First-principles data

* m-HfO2, interstitial H (H_i), net spin 0 μB at charge +1 and 1 μB at charge 0, in a metastable form at charge 0: HSE06 hybrid DFT (remark: one charge is never the lowest (negative U)) charge-state transition level (0/+) referenced to the VBM 5.47 eV, charge-state transition level (0/+) under the CBM 0.25 eV
* 4H-SiC, vacancy-Cl pair (VC–ClC), on the hexagonal site of C and the hexagonal site of C, net spin 0 μB at charge +1 and 1 μB at charge 0: r2SCAN meta-GGA (remark: this method missed its lab check) charge-state transition level (0/+) referenced to the VBM 2.07 eV, charge-state transition level (0/+) under the CBM 0.54 eV